Computed values

With ωB97M-V/SMD//B3LYP-D4, we obtain for the first intermediate in the aqueous cleavage of the Ge-Ge bond of Ge(GeH3)(OH)2-GeH3 (a cluster model of germanium) by F⁻ (2 further explicit waters, etchant at 1 mol/L, associative path; at this point: adduct) a Ge(central)–Ge(leaving) Wiberg index of 0.92, a partial charge on the central Ge from IAO population analysis of 0.97 e, an IAO charge on the leaving Ge of 0.23 e and a bond order (Wiberg) of the new Ge–F linkage of 0.32.
With ωB97M-V/SMD//B3LYP-D4, we obtain for the transition state in the aqueous oxidation of the Ge-Ge bond of GeH2(GeH3)-GeH3 (a cluster model of germanium) by H2O2 with HF (3 further explicit waters, etchant at 1 mol/L, its parts already together, one-step oxidation; at this point: 2 Ge-O bonds form, Ge-Ge breaks, O-O breaks and 2 H transfers) (remark: probably too high, as this functional overestimates saddles with a long O-O bond) a Ge(central)–Ge(leaving) Wiberg index of 0.71, a partial charge on the central Ge from IAO population analysis of 0.25 e, an IAO charge on the leaving Ge of 0.38 e and a Wiberg bond order (WBO) of the forming germanium–oxygen bond of 0.24.